First-principles data

ZrIrSi (Pnma) was studied in PBEsol, where its density of states within about 0.4 eV of the Fermi energy equals 0.531 states/eV per atom, its polycrystalline shear modulus in the Voigt-Reuss-Hill approximation equals 119.2 GPa, its Young's modulus (Voigt–Reuss–Hill average) equals 302.5 GPa, its Poisson's ratio (Hill) equals 0.269, its isotropic aggregate V_P equals 5.875 km/s and its transverse sound velocity v_t of the polycrystalline aggregate equals 3.302 km/s.

Within TASK, an Ir substitutional on Ge (Ir_Ge) in copper germanium telluride (Cm) (1 out of 5) is found to have a density of states within about 0.4 eV of the Fermi energy of 0.237 states/eV per atom.